Computed values

Crystal	System	Functional	Remark	Maximum Al-C bond length within the adsorbate [Å]	Longest C-C bond length in the adsorbate [Å]
Al(C2H5)3 adsorbed on Al-terminated Al3Ti(110) precovered with 7.1 Br per nm²	1.4 nm² cell	rev-vdW-DF2	the surface itself rearranges; the layer has a lower arrangement that the search missed; the search may have missed a lower arrangement of the layer; may include a further rebuilding of the surface	1.99	1.54